{"formula": "hydroxyl-terminated MgO(111) slab with 13.1 bridging OH per nm², modified by substituting Br for 9.8 OH per nm²", "case": "0.92 nm² cell", "xc": "HSE06//r²SCAN+rVV10", "remark": "a rebuilt layer, which a real surface needn't reach", "VBM of the upper half of the slab vs. vacuum [eV]": -7.75, "conduction band edge of the slab's upper half on the absolute (vacuum) scale [eV]": -3.05}
{"formula": "hydroxylated monoclinic ZrO2(001), with 7.5 bridging OH per nm², after replacing 0.9 OH per nm² by Cl", "case": "1.07 nm² cell", "xc": "HSE06//r²SCAN+rVV10", "VBM of the upper half of the slab vs. vacuum [eV]": -7.81, "conduction band edge of the slab's upper half on the absolute (vacuum) scale [eV]": -2.66}
{"formula": "GaN(10-10), with one OH on each top Ga and one H on each top N, after replacing 2.0 OH per nm² by Cl", "case": "0.99 nm² cell", "xc": "r²SCAN+rVV10", "VBM of the upper half of the slab vs. vacuum [eV]": -7.03, "conduction band edge of the slab's upper half on the absolute (vacuum) scale [eV]": -4.10}